Simulation summary

compound & space group & theory & elastic stiffness coefficient c13 [GPa] & elastic stiffness coefficient c33 [GPa] & elastic stiffness coefficient c44 [GPa] & largest atomic spin magnetic moment [Bohr magnetons] & Poisson's ratio νH in the Hill approximation & aggregate compressional wave velocity VP [km s⁻¹] \\
\hline
Hf₃RhMn₂Al₃ & P6̄2m & GGA-PBEsol & 117.0 & 130.8 & 85.29 & 1.544 & 0.338 & 4.464 \\